First-principles data

O2 Rb1 [Immm] was studied in HSE, where its calculated least direct gap equals 2.44 eV.
Within HSE, Al6 Ca4 O16 S1 [I$\bar{4}$] is found to have a calculated least direct gap of 6.23 eV and a calculated band gap with spin-orbit coupling of 6.23 eV.
Within r²SCAN, Cs1 Mg1 O4 P1 [P2$_{1}$/c] is found to have an elastic constant (C11) of 84.7 GPa, an elastic constant (C12) of 32.7 GPa, an elastic constant (C13) of 29.3 GPa, an elastic constant (C22) of 43.4 GPa, an elastic constant (C23) of 32.0 GPa and an elastic constant (C33) of 66.3 GPa.
Within r²SCAN, the 193Ir Mössbauer resonance in Ga8 Ir2 Mn1 [C2/m] is found to have an isomer shift against Ir metal (Ir) of 0.10 mm/s.
Within r²SCAN+rVV10, C$_{26}$H$_{20}$B$_{2}$Br$_{2}$N$_{4}$O$_{4}$ [P$\bar{1}$] is found to have a field gradient Vzz (B) of 3.02 ×10²¹ V/m², a field gradient's asymmetry (B) of 0.39, a quadrupole coupling size (B) of 2.96 MHz, a highest NQR line (B) of 1.52 MHz, a field gradient Vzz (Br) of 70.9 ×10²¹ V/m² and a field gradient's asymmetry (Br) of 0.11.
Within r²SCAN, La4 Pt3 Zn1 [Pmm2] is found to have a shear modulus of 16.0 GPa, a Young's modulus of 44.6 GPa, a Poisson ratio of 0.40, a density of 9.68 g/cm³, a hydrostatic bulk modulus of 73.9 GPa and a universal anisotropy index of 0.87.
V3AuN [Pm-3m] was studied in r²SCAN, where its states at the Fermi level per eV per atom of its element (V 3d) equals 1.03, its states at the Fermi level per eV per atom of its element (Au 5d) equals 0.15 and its states at the Fermi level per eV per atom of its element (N 2p) equals 0.16.
Within r²SCAN, Mg2 Pd1 Zn3 [R$\bar{3}$m] is found to have a permittivity at 633 nm (ε1) of -13 and a permittivity at 633 nm (ε2) of 21.